Simulation summary

Compound; Symmetry; Case; Method; Surface energy [J/m2]
Ti4MoCo3; P4/mmm, No. 123; (110) facet, 8.5 Å film; r²SCAN; 2.11